Computed values

| formula | space group | system | theory | remark | result |
|---|---|---|---|---|---|
| monoclinic HfO₂ | P2₁/c, No. 14 | complex of a C substitutional on O and an Y substitutional on Hf, charge +2, spin 1/2, on the O site with 3 Hf at a mean 2.08 Å, about C1 symmetry, nucleus: Hf with 7 O at 2.09 to 2.20 Å, 2.92 Å from the atom with the most spin | PBEsol on HSE06 geometries | - | integrated spin magnetization in the atom's Voronoi volume 0.013 electrons |
| InSb (F-43m) with Sn replacing 1.56% of the In atoms (2.3×10²⁰ cm⁻³) | - | neutral dopants in a periodic supercell, lattice constants fixed at the undoped r2SCAN+rVV10 values, without SOC | r2SCAN | not checked against measurements | number of free electrons donated by each dopant atom 1 |
| P-substituted InGaZnO₄ (R3m, 11.1% of the Zn sublattice, 1.4×10²¹ cm⁻³) | - | crystalline, Ga and Zn in distinct layers, ordered neutral dopants, lattice constants fixed at pristine r2SCAN values, dopant site symmetry m, SOC neglected | HSE06 on r²SCAN geometries | not checked against measurements; the host is distorted throughout the cell; another form is close in energy, and other methods may prefer it | Fermi level position above the CBM (pristine host, same electron density, compensating jellium) 1.374 eV |
| heavily Sn-doped InAlP₂ (P-4m2) with 6.25% substitution on the In sublattice (6.8×10²⁰ cm⁻³) | - | ordered alloy supercell, periodic charge-neutral doping, pristine r2SCAN lattice constants, SOC not included | TASK on r²SCAN geometries | not checked against measurements; its carriers are neither clearly free nor bound | calculated ⟨E⟩ − Ev of the majority-spin impurity band in the bandgap 2.21 eV; calculated lower edge of the spin-up (majority) impurity band in the bandgap relative to EV 1.97 eV; calculated E_top − E_VBM of the majority-spin in-gap impurity band 2.30 eV; occupation of the spin-up (majority) impurity band in the bandgap 91 %; percentage tin character of the dopant-induced in-gap band in the majority spin channel 27 %; percentage of the dopant-induced majority-spin band in the gap residing on the atoms next to tin 43 % |